Crystal	Symmetry	Method	Result
C24H38N8O8	P-1	r2SCAN+rVV10 shifted to the HSE06 gap	zero-frequency electronic refractive index 1.67; optical dielectric constant 2.78; real part of the complex refractive index at 589 nm 1.70; birefringence Δn at long wavelengths 0.180; Δn at 589 nm 0.198; Abbe no. 29
RbCrP2Se3S4	C2	r2SCAN+rVV10 shifted to the HSE06 gap	zero-frequency electronic refractive index 2.36; optical dielectric constant 5.56; real part of the complex refractive index at 589 nm 2.52; birefringence Δn at long wavelengths 0.218; Δn at 589 nm 0.298; Abbe no. 9.5
NpIBr6	C2/m	r2SCAN+rVV10 shifted to the HSE06 gap	zero-frequency electronic refractive index 2.19; optical dielectric constant 4.78; real part of the complex refractive index at 589 nm 2.49; birefringence Δn at long wavelengths 0.612; Δn at 589 nm 0.914; absorption threshold for vertical transitions at α = 1 μm⁻¹ 1.69 eV
Li2IBr·2H2O	Pmm2	r2SCAN+rVV10 shifted to the HSE06 gap	zero-frequency electronic refractive index 1.77; optical dielectric constant 3.13; real part of the complex refractive index at 589 nm 1.80; birefringence Δn at long wavelengths 0.076; Δn at 589 nm 0.081; Abbe no. 34
K2YSbSe4	P2/m	r2SCAN+rVV10 shifted to the HSE06 gap	zero-frequency electronic refractive index 2.71; optical dielectric constant 7.33; real part of the complex refractive index at 589 nm 3.14; birefringence Δn at long wavelengths 0.299; Δn at 589 nm 0.594; absorption threshold for vertical transitions at α = 1 μm⁻¹ 2.16 eV
Ba2MgS3	Pnma	r2SCAN+rVV10 shifted to the HSE06 gap	zero-frequency electronic refractive index 2.14; optical dielectric constant 4.56; real part of the complex refractive index at 589 nm 2.22; birefringence Δn at long wavelengths 0.008; Δn at 589 nm 0.008; Abbe no. 19
Tl2ZnSnSe4	I-42m	r2SCAN+rVV10 shifted to the HSE06 gap	zero-frequency electronic refractive index 2.98; optical dielectric constant 8.91; real part of the complex refractive index at 589 nm 3.59; birefringence Δn at long wavelengths 0.168; Δn at 589 nm 0.016; absorption threshold for vertical transitions at α = 1 μm⁻¹ 2.06 eV
NiFeS4	P21/c	r2SCAN shifted to the HSE06 gap	zero-frequency electronic refractive index 3.34; optical dielectric constant 11.2; real part of the complex refractive index at 589 nm 3.88; birefringence Δn at long wavelengths 0.043; Δn at 589 nm 0.134; absorption threshold for vertical transitions at α = 1 μm⁻¹ 2.20 eV
Ag2TeBr6	R-3	r2SCAN+rVV10 shifted to the HSE06 gap	zero-frequency electronic refractive index 2.43; optical dielectric constant 5.89; real part of the complex refractive index at 589 nm 2.68; birefringence Δn at long wavelengths 0.063; Δn at 589 nm 0.099; Abbe no. 5.8
Rb2Ac2PaS6	C2/m	r2SCAN+rVV10 shifted to the HSE06 gap	zero-frequency electronic refractive index 2.02; optical dielectric constant 4.10; real part of the complex refractive index at 589 nm 2.15; birefringence Δn at long wavelengths 0.145; Δn at 589 nm 0.244; absorption threshold for vertical transitions at α = 1 μm⁻¹ 2.24 eV
BaSrBiInO6	P4_2/nnm	r2SCAN shifted to the HSE06 gap	zero-frequency electronic refractive index 2.16; optical dielectric constant 4.69; real part of the complex refractive index at 589 nm 2.40; birefringence Δn at long wavelengths 0.001; Δn at 589 nm 0.006; absorption threshold for vertical transitions at α = 1 μm⁻¹ 2.21 eV
MnFeF4	P21/c	r2SCAN+U shifted to the HSE06 gap	zero-frequency electronic refractive index 1.53; optical dielectric constant 2.34; real part of the complex refractive index at 589 nm 1.54; birefringence Δn at long wavelengths 0.011; Δn at 589 nm 0.011; Abbe no. 57